Simulation summary

Calculations on the pre-reactive complex for gas-phase ligand exchange between TaH2(CH3)Cl2 and BH3 to form TaH3Cl2 and BH2CH3 (S = 0) with ωB97X-D3(BJ) yield a B–C distance (bond formed in the reaction) of 3.20 Å and a Mayer bond order of the new B–C bond made by the reaction of 0.00.

With ωB97X-D3(BJ), we obtain for the ligand redistribution BCl2CH3(g) + Al(CH3)3(g) → BCl(CH3)2(g) + Al(CH3)2Cl(g) a new B–C bond length in the first product of 1.56 Å, a B-C Mayer BO (bond formed, product 1) of 1.20, a B Hirshfeld charge (first product) of 0.20 e, an Al–Cl internuclear separation for the new bond in the second-listed product of 2.11 Å, a MBO of the newly formed Al–Cl bond in product 2 of 1.14 and a Hirshfeld charge of the aluminum atom in the second product of 0.58 e.

Calculations on the reactant complex of the gas-phase ligand exchange PtH2(MeCp)(CH3) + BH3 → PtH3(MeCp) + BH2CH3 (S = 0) with ωB97X-D3(BJ) yield a B–C distance (bond formed in the reaction) of 3.16 Å and a Mayer bond order of the new B–C bond made by the reaction of 0.00.